Calculated properties

- one Cl atom replacing one O atom in amorphous In-Ga-Zn oxide (In:Ga:Zn atomic ratio 4:2:3), original O-site coordination: 1 Zn + 3 In at 2.08, 2.11, 2.18 and 2.21 Å, respectively: DD-PBE0 (remark: a learned potential made the glass; not checked against measurements; one site in one model) Fermi level, counted upwards from the conduction band minimum, at which the ion takes two electrons and parts into a neutral O vacancy and a distant ion (charge +1) 0.17 eV
- F on O's site in amorphous In-Zn oxide (In:Zn = 2:1), at an O site originally bonded to Zn at 1.98 Å, In at 2.12 Å, In at 2.12 Å, In at 2.59 Å: hybrid DFT (HSE06) (remark: a learned potential made the glass; not checked against measurements; one site in one model) Fermi level, counted upwards from the conduction band minimum, at which the ion takes two electrons and parts into a neutral O vacancy and a distant ion (charge +1) 1.38 eV
- one F atom replacing one O atom in amorphous In-Ga-Zn oxide (In:Ga:Zn atomic ratio 3:1:1), on the O site with neighbors Zn (1.96 Å), Zn (2.06 Å), In (2.08 Å) and Zn (2.14 Å) in the pristine host: DD-PBE0 (remark: a learned potential made the glass; not checked against measurements; one site in one model) Fermi level, counted upwards from the conduction band minimum, at which the ion takes two electrons and parts into a neutral O vacancy and a distant ion (charge +1) 0.57 eV
- Cl on O's site in amorphous In-Ga oxide (In:Ga = 1:1), at an O site originally bonded to Ga at 1.98 Å, Ga at 2.04 Å, In at 2.16 Å, In at 2.54 Å: DFT (r2SCAN) (remark: a learned potential made the glass; not checked against measurements; one site in one model) Fermi level, counted upwards from the conduction band minimum, at which the ion takes two electrons and parts into a neutral O vacancy and a distant ion (charge +1) 1.28 eV
- F_O in a-InGaZnO4 (cooling rate 3 K/ps), first coordination shell of the O site before defect formation: Ga 1.88 Å, Zn 2.02 Å, Zn 2.10 Å, In 2.29 Å: hybrid DFT (HSE06) (remark: a learned potential made the glass; not checked against measurements; one site in one model) Fermi level, counted upwards from the conduction band minimum, at which the ion takes two electrons and parts into a neutral O vacancy and a distant ion (charge +1) 0.87 eV
- Cl on O's site in amorphous In-Ga-Zn oxide (In:Ga:Zn = 4:1:1), at an O site originally bonded to In at 2.12 Å, In at 2.15 Å, In at 2.17 Å, In at 2.20 Å: DD-PBE0 (remark: a learned potential made the glass; not checked against measurements; one site in one model; includes a lasting rearrangement of the glass) Fermi level, counted upwards from the conduction band minimum, at which the ion takes two electrons and parts into a neutral O vacancy and a distant ion (charge +1) 0.68 eV
- one F atom replacing one O atom in amorphous In-Ga-Zn oxide (In:Ga:Zn atomic ratio 5:1:6), O site originally coordinated by three Zn at 1.94, 1.97 and 2.03 Å and one In at 2.10 Å: hybrid DFT (HSE06) (remark: a learned potential made the glass; not checked against measurements; one site in one model) Fermi level, counted upwards from the conduction band minimum, at which the ion takes two electrons and parts into a neutral O vacancy and a distant ion (charge +1) 1.06 eV
- one F atom replacing one O atom in amorphous In-Ga-Zn oxide (In:Ga:Zn atomic ratio 1:1:4), O site, originally CN = 4 with r(Zn–O) = 1.97, 1.97 Å and r(In–O) = 2.08, 2.48 Å: HISS (remark: a learned potential made the glass; not checked against measurements; one site in one model) Fermi level, counted upwards from the conduction band minimum, at which the ion takes two electrons and parts into a neutral O vacancy and a distant ion (charge +1) 0.15 eV